DFT results

Formula & Symmetry & Case & measured & Functional & Remark & Result \\
\hline
In$_3$Se$_2$ & C2/m & - & - & r2SCAN+SOC & - & D(E) averaged from about 0.4 eV below to about 0.4 eV above E$_F$ 0.249 states/eV per atom \\
YHfB4 & P6/mmm & 1 + 1 superlattice & - & vdW-DF2 & - & D(E) averaged from about 0.4 eV below to about 0.4 eV above E$_F$ 0.237 states/eV per atom \\
Pb$_6$S$_5$ & C2/m & biaxially strained by -1% in the (001) plane & - & revTPSS & - & D(E) averaged from about 0.4 eV below to about 0.4 eV above E$_F$ 0.191 states/eV per atom \\
AgHgSc$_2$Au$_4$Si$_4$ & Imm2 & - & - & HSE03 & - & D(E) averaged from about 0.4 eV below to about 0.4 eV above E$_F$ 0.276 states/eV per atom; alloy formation enthalpy from the P$\bar{6}$m2 parent compounds HgScAu$_2$Si$_2$ and AgScAu$_2$Si$_2$ 11.05 meV per atom \\
MnFeNi$_4$Cu$_2$N$_2$ & I4/mmm & - & - & hybrid DFT (HSE06) & not the ground state & D(E) averaged from about 0.4 eV below to about 0.4 eV above E$_F$ 0.149 states/eV per atom; spin polarization near the Fermi level -37.32 %; highest spin moment of any atom 3.724 μ_B \\
Pt5Se6Te4 & P3m1 & +2.25% uniaxial strain along [11-20], other dimensions held & - & vdW-DF3-opt2 & - & D(E) averaged from about 0.4 eV below to about 0.4 eV above E$_F$ 0.352 states/eV per atom \\
CuAu-I-type PtMn & - & - & ordered moment 4.3 μB (for Mn, neutron diffraction) & HSEsol & - & D(E) averaged from about 0.4 eV below to about 0.4 eV above E$_F$ 0.248 states/eV per atom; highest spin moment of any atom 4.348 μ_B \\
MgAuGa & F$\bar{4}$3m & - & - & BEEF-vdW & - & D(E) averaged from about 0.4 eV below to about 0.4 eV above E$_F$ 0.402 states/eV per atom \\
ZrNbGe & P4/nmm & - & - & DFT (PBEsol) & - & D(E) averaged from about 0.4 eV below to about 0.4 eV above E$_F$ 0.523 states/eV per atom; highest Γ-point phonon frequency of the simulation cell 288.2 cm-1 \\
InAlB2Sb4 & Pmm2 & - & - & DFT (PBEsol) & - & D(E) averaged from about 0.4 eV below to about 0.4 eV above E$_F$ 0.129 states/eV per atom; isotropic shear modulus μ (Hill approximation) 35.16 GPa; Hill-averaged Young's modulus 89.74 GPa; highest Γ-point phonon frequency of the simulation cell 503.4 cm-1; ν (Hill average) 0.276; estimated Vickers hardness (empirical correlation) 5.309 GPa \\
LaLuAg$_2$Cu$_2$Zn$_6$ & Imm2 & - & - & DFT (PBEsol) & - & D(E) averaged from about 0.4 eV below to about 0.4 eV above E$_F$ 0.462 states/eV per atom; isotropic shear modulus μ (Hill approximation) 41.10 GPa; Hill-averaged Young's modulus 108.3 GPa; highest Γ-point phonon frequency of the simulation cell 242.3 cm-1; alloy formation enthalpy from the P$\bar{6}$m2 parent compounds LaAgCuZn$_3$ and LuAgCuZn$_3$ 7.173 meV per atom; ν (Hill average) 0.317 \\
Zr3PtSe8 & P-3m1 & at 6 GPa & - & HSE06+D3(BJ) & - & D(E) averaged from about 0.4 eV below to about 0.4 eV above E$_F$ 0.131 states/eV per atom \\